DFT results

3R-molybdenum disulphide (R3m), zinc substituting for molybdenum by HSE06 (remark: a charge may not be stable) => triple acceptor level (2-/3-) below Ec 0.01 eV
interstitial O2 in amorphous InGaZnO_x (In:Ga:Zn = 1:4:1), at a void-edge site hosting molecular O2 (S = 1) at q = 0, one O coordinated to In at 2.50 Å and the other to no metal by r2SCAN (remark: a learned potential made the glass; not checked against measurements, and a related check on crystals missed; one site in one model) => transition level (0/2-) below Ec 0.63 eV, acceptor level (0/-) below Ec 0.73 eV, double acceptor level (-/2-) below Ec 0.54 eV
oxygen interstitial (O_i) in a-In-Ga-Zn-O with In:Ga:Zn = 1:1:2, at a site where it rests at charge 0 as a peroxide ion, with O bonded to Zn at 1.97 Å, In at 2.17 Å, and O bonded to Zn at 2.06 Å, Zn at 2.06 Å, Zn at 2.41 Å by HSE06 (remark: a learned potential made the glass; not checked against measurements, and a related check on crystals missed; the RPA puts such levels lower in energy; one site in one model) => transition level (0/2-) below Ec 0.81 eV
ferroelectric LiNbO3 (R3c), interstitial Cu by HSE06 (remark: a lower state may be missing; less sure for a partly filled d or f shell; the host's gap is unsure; the guest may have taken a host atom's site; this method missed its lab check) => donor level (+/0) below Ec 0.63 eV